{"formula": "NbTaCN", "sg": "No. 156", "xc": "PET-OMat-S (machine-learned potential)", "G_H [GPa]": 135.8, "VRH Young's modulus [GPa]": 351.0, "c11 [GPa]": 418.9, "c12 [GPa]": 133.2, "c13 [GPa]": 246.6, "c33 [GPa]": 518.0}
{"formula": "CuK2AsCl6", "sg": "No. 225", "xc": "SevenNet-l3i5 (machine-learned potential)", "G_H [GPa]": 5.74, "VRH Young's modulus [GPa]": 16.26, "c11 [GPa]": 34.42, "c12 [GPa]": 31.44, "c44 [GPa]": 12.87, "ν_H": 0.416}
{"formula": "TiOS", "sg": "No. 65", "xc": "DFT-PBEsol", "mean atomic volume [A^3/atom]": 14}
{"formula": "nickel indium antimonide (Ni2InSb)", "sg": "No. 31", "case": "under uniaxial strain of -1.5% in the [010] direction", "xc": "DFT-PBE", "maximum first-shell Ni–neighbour separation r_max [Å]": 2.906}
{"formula": "vanadium ruthenium tantalum oxide (VRu2TaO8)", "sg": "No. 35", "xc": "LAK", "density of states within about 0.4 eV of the Fermi energy [states/eV per atom]": 0.394}
{"formula": "B2 NiAl", "sg": "Pm-3m", "xc": "DFT-PBEsol", "c44 [GPa]": 128.8, "ν_H": 0.301, "longitudinal sound velocity v_l (polycrystalline) [km/s]": 6.757, "polycrystalline shear wave velocity [km/s]": 3.606, "elastic-constant Debye temperature T_D [K]": 526.6, "experiment": "C44 = 116.8 GPa (single crystal), Poisson's ratio = 0.31 (CsCl type (B2))"}
{"formula": "ordered Ge0.125Si0.875", "sg": "No. 160", "xc": "DFT-HSE06", "theoretical VBM–CBM gap [eV]": 1.1}
{"formula": "NiIrGeSi", "sg": "No. 6", "case": "(001)-plane biaxial strain: -1.5%", "xc": "DFT-PBEsol", "mean atomic volume [A^3/atom]": 14}
{"formula": "MoTaS2Te2", "sg": "No. 156", "case": "under 3 GPa", "xc": "rev-vdW-DF2", "mean atomic volume [A^3/atom]": 21}
{"formula": "WSeTe", "case": "2D form, +0.5% equibiaxial in-plane strain", "xc": "DFT-PBEsol", "lowest optical phonon frequency at Γ (imaginary shown as negative) [cm⁻¹]": 140.0}
{"formula": "NbHfCaCsO6", "sg": "No. 216", "xc": "revPBE", "remark": "doubtful", "harmonic average of the effective mass of holes over crystal directions [m₀]": 1.539}
{"formula": "AuCu2Sn intermetallic", "sg": "No. 216", "xc": "SevenNet-l3i5 (machine-learned potential)", "mean atomic volume [A^3/atom]": 17}
{"formula": "indium aluminum nitride (In2AlN3)", "sg": "No. 71", "xc": "mBJ", "m_e* [m₀]": 0.19}
{"formula": "cobalt nickel silicide (CoNi4Si10)", "sg": "No. 166", "case": "under uniaxial strain of -1% in the [0001] direction", "xc": "MACE-MPA-0 (machine-learned potential)", "E_strain [meV atom⁻¹]": 0.799, "uniaxial stress (+ tensile, − compressive) [GPa]": -1.943}
{"formula": "yttrium lutetium chloride (YLuCl6)", "sg": "No. 5", "case": "+1% [100] uniaxial strain, lateral dimensions fixed", "xc": "DFT (LDA)", "theoretical lowest direct bandgap [eV]": 4.573}
{"formula": "zirconium titanium oxide (ZrTi2O6)", "sg": "No. 5", "case": "(100)-plane biaxial strain: +1.5%", "xc": "DFT-PBEsol", "length of lattice vector a [Å]": 10.23, "unit-cell parameter b [Å]": 5.815, "c-axis length [Å]": 6.503, "ρ_calc [g cm⁻³]": 2.430, "average nearest-neighbor distance [Å]": 1.825, "smallest first-neighbour distance of zirconium [Å]": 1.956, "experiment": "unstrained ZrTi2O6 (srilankite, Pbcn): density = 4.77 g/cm³"}